DFT results

trigonal HfZrTiN3 (P3m1, trigonal), Pb dopant on a Hf site, site fraction 1/4 / r2SCAN meta-GGA / lattice constant a 3.218 Å / lattice parameter c 7.733 Å / average distance from the dopant site to its 6 nearest neighbors 2.433 Å / volumetric strain based on volume per atom 4.386 %
(11-20) hexagonal AgAl surface (P-6m2, hexagonal), 7.4-Å-thick slab / PET-OMat-S (machine-learned potential) / specific surface energy 0.83 J/m2
(0001) Te-I surface, 5.9-Å-thick slab / r2SCAN meta-GGA / IP 5.85 eV [lab value: Te (P3121): ionisation energy 4.9 eV (photoemission threshold)]
(11-20) O3-type NaCrS2 surface, 8.8-Å-thick slab / r²SCAN+rVV10 / largest on-site spin moment 2.841 μ_B
monoclinic Mo3IrO8 (P2/m, monoclinic) / r2SCAN meta-GGA (remark: doubtful: two programs disagree under PBEsol) / total magnetic moment per atom 0.42 μB per atom
(11-20) rhombohedral HgZnSSe surface (R3m, rhombohedral), 16.3-Å-thick slab / r2SCAN meta-GGA / conduction band minimum below the vacuum level 4.70 eV
(110) tetragonal ordered InP0.5As0.5 surface (I-42d, tetragonal), 17.2-Å-thick slab / HSE06+D3(BJ) / calculated E_g (direct) 1.211 eV
(100) tetragonal KNi2Se2 surface (I4/mmm, tetragonal), 3.9-Å-thick slab / BLYP / specific surface energy 0.24 J/m2
(100) monoclinic RuNiGe2 surface (P2_1, monoclinic), 9.5-Å-thick slab / DFT (PBEsol) / electron work function 4.50 eV
monoclinic GaNbS2Se2 (Pm, monoclinic), sheet, N = 2 layers / DFT (PBE) (remark: doubtful) / electron work function 5.38 eV
InAlS3 (Cm), sheet, 2 layers / PBE+D3(BJ) / cleaving energy 0.31 J/m2
cubic Ga4P3N (P-43m, cubic) / PBEsol+D3(BJ) (remark: doubtful: it includes the strain energy of another functional's geometry) / ΔE_mix vs. F-43m GaN and F-43m GaP 151.6 meV atom⁻¹
orthorhombic Ba4Ti2PtO10 (Cmce, orthorhombic) / DFT (PBEsol) / calculated largest gap near E_F 2.046 eV / calculated E_LUMO − E_HOMO 2.046 eV
Bi4Sb2Te3S6, sheet / r2SCAN meta-GGA / effective mass of electrons 0.16 m0
(11-20) trigonal Si3Ge2Sn surface (P3m1, trigonal), 4.0 Å thick hydrogen-passivated film / r2SCAN meta-GGA / z_max − z_min of the non-H nuclei in the slab 2.139 Å / shortest distance between non-H atoms 2.336 Å
RbAuS, (100) film, about 10 Å thick, with Tl for the outermost Au / DFT (PBEsol) / mean nearest-neighbour (NN) spacing 2.838 Å / height difference Δz between the highest and lowest atoms 8.293 Å / distance from a substituted site to the nearest host atom in the film 2.770 Å
HfTi3O8 (Cm), Nb substituting for Ti (site 1 of 3), 16.7% Nb / HSE06 hybrid DFT (remark: doubtful) / net spin magnetic moment per cell 0.001 μ_B / largest on-site spin moment 0.001 μ_B
Al5GaN6, (10-10) film, approximately 9 Å in thickness, {11-20}-oriented in the parent hexagonal frame, indium in place of the outermost aluminum / HSE06@PBE / calculated E_g (direct) 2.166 eV
ordered GaSe0.5S0.5, sheet / DFT (PBEsol) (remark: doubtful) / IP 6.18 eV
(010) monoclinic Al5InP6 surface (Cm, monoclinic), 17.6-Å-thick slab / HSE06 hybrid DFT / IP 6.11 eV
In6TeSe3S2, P dopant on a S site in a sheet, site fraction 1/6 / PBE+D4 (remark: doubtful) / IP 5.79 eV
VTiCN (R3m), O substituting for N, 14.3% O / r²SCAN+rVV10 / density of electronic states g(E) within roughly 0.4 eV on either side of the Fermi level 0.417 states/eV per atom
monoclinic Ti2NbTa2C5 (C2/m, monoclinic), neutral Ti vacancy, 30-atom supercell, referenced to the pure elements / DFT (PBE) / formation energy E_f 5.74 eV
(11-20) rhombohedral ordered AlP0.5As0.5 surface (R3m, rhombohedral), 9.9-Å-thick slab / PBEsol+D3(BJ) / IP 5.42 eV